Simulation summary

| formula | space group | system | functional | remark | result |
|---|---|---|---|---|---|
| H-transfer step from adsorbed CH3NHCHCH2 to the Ru(0001) surface, CH3NHCHCH2* → CH3NHCCH2* + H* | - | - | rev-vdW-DF2 | - | C-H distance in the transition state (breaking bond) 1.52 Å; magnitude of the transition state's imaginary frequency (rigid slab) 826 cm-1; net Bader charge on the adsorbate in the transition state -0.24 e; zero-point correction to the forward barrier -0.13 eV |
| added hydrogen atom in amorphous W2N | - | one simulation box, in the deepest energy well, surrounded by N at 1.02, 2.17 and 2.42 Å | DFT-r2SCAN | a learned potential made the glass | vibrational frequency of H in the fixed host (lowest of three modes) 764 cm⁻¹; vibrational frequency of H in the fixed host (middle of three modes) 880 cm⁻¹; vibrational frequency of H in the fixed host (highest of three modes) 3275 cm⁻¹ |
| Mo(321) with adsorbed C2H6 | - | - | rev-vdW-DF2 | this method missed its lab check on binding energies | harmonic free energy of adsorption at 10 Pa (200 °C) 0.64 eV; harmonic free energy of adsorption at 10 Pa (300 °C) 0.85 eV; harmonic free energy of adsorption at 10 Pa (400 °C) 1.05 eV |
| gas-phase cleavage of TaCl3(OH)⁺ into TaCl3 and OH with charge retention on OH | - | - | ωB97M-V//ωB97X-D3(BJ) | not checked against measurements; a ground state's spin is unsure; spin-contaminated | dissociation energy at 0 K 11.00 eV |
| amorphous indium gallium zinc oxide with an atomic ratio of In:Ga:Zn = 1:3:6 | - | O atom (bonded to 2 Ga and 1 Zn; 3.16 Å from the defect) at an O vacancy holding two H (charge 0; as two H on metals; the missing O was bonded to 1 In, 1 Ga and 1 Zn; nearest metals Ga at 2.2 Å, Zn at 2.2 Å, In at 2.3 Å, Zn at 3.3 Å and Zn at 3.5 Å) | LAK on r2SCAN geometries | such values missed their lab check; a learned potential made the glass | quadrupole coupling C_Q of ¹⁷O 4.50 MHz |
| the Al adatom on Al/Cu-terminated C2/m CuAl(20-1) | - | ideal cut, cell with β = 125° | RPBE + transition-state theory with r2SCAN vibrations | the same calculation in r2SCAN missed its lab check on pure metals' adatoms; another, rearranged cut of this plane is lower; this ideal face wouldn't be stable in equilibrium | log10 of the defect's own diffusion coefficient in cm²/s at 300 °C (across [0-10]) -11.8 |
| gaseous SiMeF⁺ | - | doublet, cation of: fluoro(methyl)silicon | ωB97X-D3(BJ) | - | Hirshfeld charge on the Si atom 0.87 e; Hirshfeld charge on the methyl ligand 0.23 e; Hirshfeld charge on the F atom -0.09 e; Hirshfeld spin population on the Si atom 0.69; Hirshfeld spin population on the methyl ligand 0.24; Hirshfeld spin population on the F atom 0.07 |
| a-InGaO (In:Ga = 1:1) | - | O atom (bonded to 1 In and 2 Ga; to 2 In and 2 Ga without the defect; 2.56 Å from the defect) at interstitial H (charge -1; as H on metal; nearest metals Ga at 1.7 Å, In at 2.0 Å, In at 2.7 Å, Ga at 3.0 Å and In at 3.6 Å) | LAK on r2SCAN geometries | such values missed their lab check; a learned potential made the glass; usually not the lowest form at this charge | quadrupole coupling C_Q of ¹⁷O 4.99 MHz |
| pseudomorphic Au on monolayer WS2 | - | - | r2SCAN+rVV10 | - | biaxial misfit strain (positive if stretched) (against its own fcc (111)) 9.3 % |
| H-transfer step from adsorbed NH2NH to the Rh(111) surface, NH2NH* → NHNH* + H* | - | - | r2SCAN+rVV10//rev-vdW-DF2 | the same calculation in rev-vdW-DF2 missed its lab check; the slab's lower magnetic state isn't used | activation barrier from the adsorbed reactant 1.15 eV |
| α-cristobalite SiO2(101) with 4.9 single silanols per nm² | - | surface O atom (bonded to Si, and to W of the adsorbate; 0.1 Å above the adsorbate-free surface's top heavy atom) beside the adsorbed product of the step O-H* + WF6 → O-WF5* + HF, coverage 0.61 per nm² | PBEsol ΔSCF on r2SCAN+rVV10 geometries | its lab check passed, but had no case like this; the product may have lower forms | core-level O 1s binding energy (from the vacuum level of the adsorbate-free surface, calibrated to one measured line) 538.58 eV; core-level O 1s binding-energy shift (relative to the substrate's own line) 0.64 eV |
| a-InGaO (In:Ga = 3:1) | - | O atom (bonded to 4 In; 3.77 Å from the defect) at an O vacancy holding two H (charge +2; as one H on metal and a hydroxyl; the missing O was bonded to 1 In and 2 Ga; nearest metals In at 1.8 Å, Ga at 1.8 Å, Ga at 2.7 Å, Ga at 2.9 Å and Ga at 3.5 Å) | LAK on r2SCAN geometries | such values missed their lab check; a learned potential made the glass | quadrupole coupling C_Q of ¹⁷O 1.91 MHz |
| antiparallel bilayer of H-WTe2 on H-MoTe2 midway between AbA BaB and AbA CbC stacking | - | sites labeled bottom to top, uppercase for anions and lowercase for cations, strained to the same lattice parameter | DFT (LDA) | not checked against measurements | energy relative to AbA BaB stacking 53.89 meV per unit cell; interlayer spacing between the facing atomic planes 3.559 Å; electrostatic potential step (vacuum above minus below) 39.4 mV |
| reaction Ir(MeCp)(chd)* → Ir(chd)* + (MeCp)* on Ir(111) precovered with 1.2 (MeCp) per nm² | - | 1.61 nm² cell, chd: 1,3-cyclohexadiene | r2SCAN+rVV10//rev-vdW-DF2 | the same calculation in rev-vdW-DF2 missed its lab check on clean surfaces' barriers; the path may rise further; only an estimate, as no saddle converged | activation barrier from the adsorbed reactant 0.78 eV |
| substitutional nitrogen impurity (N_O) in amorphous In-Ga-Zn-O of composition In:Ga:Zn = 3:1:1 | - | O site originally coordinated by four In atoms at 2.10, 2.18, 2.23 and 2.40 Å | DFT-r2SCAN | a learned potential made the glass; not checked against measurements, and a related check on crystals missed; one site in one model | transition level above valence band (+1/-1) 0.32 eV |
| unmodified cobalt (0001) | - | ordered monolayer of the amine C8H19N (R-NH2 → RNH2*, R = octyl), molecular coverage 3.81 nm⁻², 1 per periodic cell | BEEF-vdW on rev-vdW-DF2 geometries | this kind of calculation missed its lab check; such changes were mostly too negative | change in work function on coating -2.52 eV |
| an N dangling bond (backed by three Ga) with added H near the interface of Al2SiO5 on GaN(0001) | - | 1.3 Å into the GaN from interface 2, the N face, (000-1), of GaN against Al2SiO5 | DFT-r2SCAN | one site in one model; a lower structure may be missing; not checked against measurements | binding energy (positive if bound) relative to interstitial H 5.1 Å into the GaN (Fermi level at the VBM of GaN) 2.39 eV; binding energy (positive if bound) relative to interstitial H 5.1 Å into the GaN (Fermi level at mid-gap of GaN) 3.22 eV; binding energy (positive if bound) relative to interstitial H 5.1 Å into the GaN (Fermi level at the CBM of GaN) 2.83 eV |
| 4H-SiC | - | substitutional Ca on the Si site, 4H polytype, quasi-cubic (k) Si site, charge +1, 3 unpaired electrons, no free-carrier scattering, 1e20 defects/cm³, 300 K, relaxation-time approximation | HSE06 (partly with r2SCAN force constants) + T-matrix and Boltzmann transport | the same calculation in r2SCAN missed its lab check on dopants that give free carriers; the defect's scattering is probably a little low; leaves out scattering by the defect's spin or reorientation; from a small supercell, whose images affect the defect strongly | phonon frequency (below which 50% of the heat is carried) 2.6 THz; phonon mean free path (below which 50% of the heat is carried) 1100 nm |
| water-induced Ge–Si bond scission in aqueous Ge(OH)3-SiH3 (a molecular model of SiGe) | - | associative reaction in pure water with 3 more waters included explicitly | LC-ωPBE-D3(BJ)/SMD//B3LYP-D4 | this method missed its lab check | Gibbs energy of the reactant complex relative to the separated reactants (25 °C) 13.3 kJ/mol; Gibbs energy of the first intermediate relative to the separated reactants (adduct, 25 °C) 88.2 kJ/mol; Gibbs energy of the second transition state relative to the separated reactants (Ge-Si breaks, 25 °C) 181.9 kJ/mol; Gibbs energy of the second intermediate relative to the separated reactants (with the bond broken and a new group on the center, 25 °C) 175.2 kJ/mol; Gibbs energy of the product complex relative to the separated reactants (25 °C) -0.8 kJ/mol |
| gaseous AlMe2(Me-amd) | - | name: (N,N'-dimethylacetamidinato)dimethylaluminium | PBE0-D3(BJ)//ωB97X-D3(BJ) | not checked against measurements; the ion is at best metastable | anion vertical detachment energy 0.49 eV |
| the gas-phase reaction Li(iPr-fmd) → Li + iPr-fmd | - | iPr-fmd: N,N'-diisopropylformamidinato | a collision-limit estimate on ωB97M-V//PBE0-D3(BJ) | not checked against measurements | log10 of an upper bound on the high-pressure rate constant in s⁻¹ (200 °C) -25.2; log10 of an upper bound on the high-pressure rate constant in s⁻¹ (300 °C) -17.8; log10 of an upper bound on the high-pressure rate constant in s⁻¹ (400 °C) -12.6 |
| gas-phase dissociative ionization e⁻ + S(OH)(OEt) → S(OH) + OEt⁺ (rearranged) + 2 e⁻ | - | - | PBE0-D3(BJ)//ωB97X-D3(BJ) | not checked against measurements | thermochemical threshold energy at 0 K 8.98 eV |
| (112) slab of tetragonal WSi2 with one Ta atom substituted at the W site 1.2 Å below its Si-terminated surface | - | - | BEEF-vdW on rescaled rev-vdW-DF2 geometries | the same calculation in rev-vdW-DF2 missed its lab check on pure metals | substitution energy (Ta taken from solid Ta, W returned to solid W) -0.24 eV; segregation energy (from the like site 5.1 Å deep, negative if this site is favored) -0.18 eV |
| hydroxylated monoclinic ZrO2(-111), with 4.5 bridging OH per nm², after replacing 1.5 OH per nm² by F | - | reaction OH(surface) + HF(g) → F(surface) + H2O(g), 1.33 nm² cell | RPBE//r2SCAN+rVV10 | not checked against measurements | mean reaction energy (from zero up to this coverage) -0.62 eV; mean reaction energy (from 0.8 per nm² up to this coverage) -0.47 eV |
| gaseous PO2I | - | name: iododioxophosphorus | binary-encounter-Bethe (BEB) theory on Hartree-Fock orbitals with an ωB97M-V threshold | not checked against measurements | peak total electron-impact ionization cross section 9.09 Å²; electron energy at the peak of the ionization cross section 77 eV |
| gaseous triisopropylaluminium (Al(iPr)3) | - | Al atom (bonded to 3 C), single molecule in vacuum | r2SCAN+rVV10 | - | shortest bond length Al-C 1.97 Å; longest bond length Al-C 1.98 Å |
| monoclinic HfO2 | No. 14 | substitutional Ta on the Hf site, q = +1 | DFT-PBEsol | - | on-site force constant of Ta (softest direction) 29.1 eV/Å²; on-site force constant of Ta (intermediate direction) 29.6 eV/Å²; on-site force constant of Ta (stiffest direction) 30.9 eV/Å² |
| Cl atom transfer from adsorbed Al(C2H5)Cl2 to the Al-terminated Al3Ti(110) surface, leaving Al(C2H5)Cl* | - | - | harmonic transition-state theory on RPBE//rev-vdW-DF2 | - | log10 of the forward rate constant in s⁻¹ (200 °C) 11.0; log10 of the forward rate constant in s⁻¹ (300 °C) 11.3; log10 of the forward rate constant in s⁻¹ (400 °C) 11.5; log10 of the backward rate constant in s⁻¹ (300 °C, per site at unit coverages) 11.8; log10 of the reaction probability per collision from the gas (300 °C) -0.1 |
| Ta at the coincidence interface of Mo(110) with Ta-terminated WC-type TaN(0001) | - | areal solute density 1/1.05 nm⁻², commensurate 15:14 surface cells, θ = 0.4°, ε(TaN) = 1.4%, -0.7% | DFT-r2SCAN | not checked against measurements; an idealized interface, with no sites tried inside the TaN; the host has moments that may be an artifact | free-surface segregation energy from a substitutional site in bulk Mo (negative if bound) (solute on the Mo fracture surface) 0.00 eV |
| a free-standing (101) film of 6 cation layers cut from rutile (P42/mnm) TiO2 | - | 2×1 cell, with 1 × (O replaced by 2 F) on each face per 50 Å² cell | r2SCAN+rVV10 | not checked against measurements | effective coordination number in cation layer 1 (counted from the surface, mean of both faces) 4.5; effective coordination number in cation layer 2 (counted from the surface, mean of both faces) 5.7; effective coordination number in cation layer 3 (counted from the surface, mean of both faces) 5.9 |
| reaction of adsorbed MoO2Cl2 with adsorbed Si to form adsorbed MoO2Cl and adsorbed SiCl on the Si-terminated (110) facet of Mo5Si3 | - | - | optB88-vdW//rev-vdW-DF2 | the same calculation in rev-vdW-DF2 missed its lab check; a lower minimum lies just before the saddle | activation barrier from the separately adsorbed reactants 0.40 eV |
| 180° (11-20) domain wall in the R3c phase of LiNb0.750Ta0.250O3 | - | the Y wall, one random arrangement of 220 sites | r2SCAN on r2SCAN+rVV10 geometries | not checked against measurements | wall energy 149 mJ/m²; mean barrier for the wall to move one step, held flat 33 mJ/m² |